Computed values

Calculations on pseudobrookite-type FeTi2O5 (start: r²SCAN+U) with G0W0 from r²SCAN+U with spin-orbit coupling yield a r²SCAN+U-based G₀W₀ fundamental gap including spin–orbit interaction of 1.20 eV and a conduction-band-edge exchange splitting ΔEex (G₀W₀/r²SCAN+U, with SOC) of 0.00 eV. Calculations on calcite-type VBO3 (start: r²SCAN+U) with spin-polarised G0W0 from r²SCAN+U (with PBEsol+U's spin-orbit coupling added) yield a r²SCAN+U-based G₀W₀ fundamental gap including spin–orbit interaction of 2.38 eV, a conduction-band-edge exchange splitting ΔEex (G₀W₀/r²SCAN+U, with SOC) of 1.20 eV and a lowest unoccupied d level relative to the conduction band minimum from G₀W₀ on top of r²SCAN+U including spin-orbit coupling of 0.00 eV.